Computed values

When Sr₂B₄SnPbS₁₂ (P1̄) is calculated with PBEsol+D3(BJ) (remark: doubtful: it includes the strain energy of another functional's geometry), the ΔE_mix vs. R3̄ SrB₂PbS₆ and R3̄ SrB₂SnS₆ is -4.180 meV/atom.